{"compound": "CrTiNbN3", "space_group": "P-3m1", "system": "+3.6% uniaxial strain along [0001]", "method": "RPBE", "net magnetization [Bohr magnetons per atom]": 0.38}
{"compound": "Ba2ZrPbO6 (barium zirconium lead oxide)", "space_group": "Fm-3m, cubic", "system": "+2% biaxial strain parallel to (111), zero out-of-plane strain", "method": "GGA-PBEsol", "remark": "without LO-TO splitting", "top zone-centre optical mode [cm⁻¹]": 700}
{"compound": "SnSiC2", "space_group": "R3m, rhombohedral", "method": "GGA-PBEsol", "volume per atom [Å^3/atom]": 13.0}
{"compound": "Pt2ZnSn intermetallic", "space_group": "F-43m, cubic", "system": "under an applied pressure of 4 GPa", "method": "rev-vdW-DF2", "D(E) averaged from about 0.2 eV below to about 0.2 eV above E_F [states/eV per atom]": 0.499, "⟨v_F⟩ [10⁵ m/s]": 6.797}
{"compound": "Ni3Al7 intermetallic", "space_group": "Im-3m, cubic", "method": "MACE-MPA-0 (machine-learned potential)", "remark": "without LO-TO splitting", "top zone-centre optical mode [cm⁻¹]": 360}
{"compound": "Zr3GeO8", "space_group": "Pmmm, orthorhombic", "system": "uniaxial [010] strain of +2%", "method": "LAK", "m_e* [m0]": 0.38}
{"compound": "VSnSe4 (vanadium tin selenide)", "system": "freestanding sheet", "method": "WC", "D(E) averaged from about 0.2 eV below to about 0.2 eV above E_F [states/eV per atom]": 0.498, "spin polarisation in the vicinity of the Fermi level [%]": 58.97, "max. atomic spin moment m_s [μ_B]": 0.898}
{"compound": "Ga4TeSe2S", "space_group": "P3m1, trigonal", "method": "PBEsol+D3(BJ)", "remark": "doubtful: it includes the strain energy of another functional's geometry", "E_f [eV atom⁻¹]": -0.46}